| Formula | Space group | Method | Result |
|---|---|---|---|
| Suzuki-type Li<sub>6</sub>CoCl<sub>8</sub> | - | r²SCAN+U | average on-site force constant of Li 25 N/m; average on-site force constant of Co 107 N/m; average on-site force constant of Cl 59 N/m |
| double perovskite LiLa<sub>2</sub>ReO<sub>6</sub> | - | DFT-r2SCAN | average on-site force constant of Li 47 N/m; average on-site force constant of La 167 N/m; average on-site force constant of Re 582 N/m; average on-site force constant of O 171 N/m |
| Sr<sub>3</sub>LaNb<sub>3</sub>O<sub>12</sub> | R3, rhombohedral | DFT-r2SCAN | average on-site force constant of Sr 109 N/m; average on-site force constant of La 164 N/m; average on-site force constant of Nb 526 N/m; average on-site force constant of O 193 N/m |
| MnSn2(BO3)2 | C2/m | r²SCAN+U+rVV10 | average on-site force constant of Mn 136 N/m; average on-site force constant of Sn 157 N/m; average on-site force constant of B 591 N/m; average on-site force constant of O 296 N/m |
| half-Heusler HfRhSb | F-43m, cubic | DFT-r2SCAN | average on-site force constant of Hf 192 N/m; average on-site force constant of Rh 193 N/m; average on-site force constant of Sb 185 N/m |
| LaNiTeO6 | C2, #5 | r²SCAN+U | average on-site force constant of La 144 N/m; average on-site force constant of Ni 394 N/m; average on-site force constant of Te 710 N/m; average on-site force constant of O 219 N/m |
| Zn<sub>4</sub>B<sub>6</sub>O<sub>12</sub>Te | I-43m, cubic | DFT-r2SCAN | average on-site force constant of Zn 182 N/m; average on-site force constant of B 465 N/m; average on-site force constant of O 388 N/m; average on-site force constant of Te 182 N/m |
| VPt<sub>8</sub> | I4/mmm, tetragonal | DFT-r2SCAN | average on-site force constant of V 99 N/m; average on-site force constant of Pt 192 N/m |
| YB | Cmcm, orthorhombic | r²SCAN+rVV10 | average on-site force constant of Y 121 N/m; average on-site force constant of B 203 N/m |
| 2H-CsNiF<sub>3</sub> | - | r²SCAN+U | average on-site force constant of Cs 32 N/m; average on-site force constant of Ni 254 N/m; average on-site force constant of F 96 N/m |
| CaC2O4·3H2O | P-1 | r²SCAN+rVV10 | average on-site force constant of Ca 141 N/m; average on-site force constant of H 262 N/m; average on-site force constant of C 884 N/m; average on-site force constant of O 481 N/m |
| ScAu3 | Pmmn | DFT-r2SCAN | average on-site force constant of Sc 102 N/m; average on-site force constant of Au 93 N/m |
| Hg<sub>2</sub>CdSe<sub>3</sub> | Cc, monoclinic | r²SCAN+rVV10 | average on-site force constant of Hg 66 N/m; average on-site force constant of Cd 86 N/m; average on-site force constant of Se 112 N/m |
| CuC<sub>2</sub>O<sub>2</sub>N<sub>2</sub>H<sub>10</sub>Cl<sub>2</sub> | P-1, triclinic | r²SCAN+rVV10 | average on-site force constant of N 756 N/m; average on-site force constant of H 244 N/m; average on-site force constant of Cu 168 N/m; average on-site force constant of C 832 N/m; average on-site force constant of O 424 N/m; average on-site force constant of Cl 61 N/m |
| VS | Cmcm, orthorhombic | DFT-r2SCAN | average on-site force constant of V 136 N/m; average on-site force constant of S 163 N/m |
| BaCu(SeO<sub>3</sub>)<sub>2</sub> | C2/c, monoclinic | DFT-r2SCAN | average on-site force constant of Ba 83 N/m; average on-site force constant of Cu 234 N/m; average on-site force constant of Se 553 N/m; average on-site force constant of O 225 N/m |
| Ni<sub>2</sub>HfSnO<sub>6</sub> | R3, rhombohedral | r²SCAN+U | average on-site force constant of Ni 192 N/m; average on-site force constant of Hf 355 N/m; average on-site force constant of Sn 415 N/m; average on-site force constant of O 213 N/m |
| 14H-SiC | - | DFT-r2SCAN | average on-site force constant of Si 421 N/m; average on-site force constant of C 406 N/m |
| Li<sub>2</sub>PtO<sub>3</sub> | C2/m, monoclinic | DFT-r2SCAN | average on-site force constant of Li 44 N/m; average on-site force constant of Pt 702 N/m; average on-site force constant of O 215 N/m |
| Ag<sub>2</sub>Zn<sub>3</sub>F<sub>8</sub> | C2/m, monoclinic | DFT-r2SCAN | average on-site force constant of Ag 54 N/m; average on-site force constant of Zn 179 N/m; average on-site force constant of F 95 N/m |
| BaCuScTe<sub>2</sub>Se | Cmcm, orthorhombic | r²SCAN+rVV10 | average on-site force constant of Ba 64 N/m; average on-site force constant of Cu 54 N/m; average on-site force constant of Sc 84 N/m; average on-site force constant of Te 95 N/m; average on-site force constant of Se 100 N/m |
| Sr(BH<sub>4</sub>)<sub>2</sub> | Pbcn, orthorhombic | DFT-r2SCAN | average on-site force constant of Sr 79 N/m; average on-site force constant of B 507 N/m; average on-site force constant of H 142 N/m |
| β-Mg<sub>3</sub>As<sub>2</sub> | P-3m1, trigonal | DFT-r2SCAN | average on-site force constant of Mg 75 N/m; average on-site force constant of As 112 N/m |
| KSbS<sub>2</sub> | C2/c, monoclinic | r²SCAN+rVV10 | average on-site force constant of K 37 N/m; average on-site force constant of Sb 147 N/m; average on-site force constant of S 97 N/m |
| Ba<sub>3</sub>Te<sub>2</sub>O<sub>9</sub> | R-3c, rhombohedral | DFT-r2SCAN | average on-site force constant of Ba 82 N/m; average on-site force constant of Te 749 N/m; average on-site force constant of O 200 N/m |
| Ca<sub>3</sub>BiN | P6<sub>3</sub>/mmc, hexagonal | r²SCAN+rVV10 | average on-site force constant of Ca 101 N/m; average on-site force constant of Bi 54 N/m; average on-site force constant of N 158 N/m |
| ZnGa<sub>2</sub>SiAs<sub>4</sub> | I-42m, tetragonal | DFT-r2SCAN | average on-site force constant of Zn 107 N/m; average on-site force constant of Ga 153 N/m; average on-site force constant of Si 210 N/m; average on-site force constant of As 183 N/m |
| BaNi<sub>2</sub>Al<sub>9</sub> | P6/mmm, hexagonal | DFT-r2SCAN | average on-site force constant of Ba 56 N/m; average on-site force constant of Ni 175 N/m; average on-site force constant of Al 108 N/m |
| demicheleite-(Br) (BiSBr) | Pnma | r²SCAN+rVV10 | average on-site force constant of Bi 107 N/m; average on-site force constant of S 117 N/m; average on-site force constant of Br 42 N/m |
| BaBiO(AsO<sub>4</sub>) | P-1, triclinic | DFT-r2SCAN | average on-site force constant of Ba 101 N/m; average on-site force constant of Bi 225 N/m; average on-site force constant of As 771 N/m; average on-site force constant of O 214 N/m |
| Ti2Fe3Sb2 | R3m | DFT-r2SCAN | average on-site force constant of Ti 145 N/m; average on-site force constant of Fe 166 N/m; average on-site force constant of Sb 205 N/m |
| HgVO<sub>3</sub> | P-1, triclinic | r²SCAN+rVV10 | average on-site force constant of Hg 137 N/m; average on-site force constant of V 644 N/m; average on-site force constant of O 246 N/m |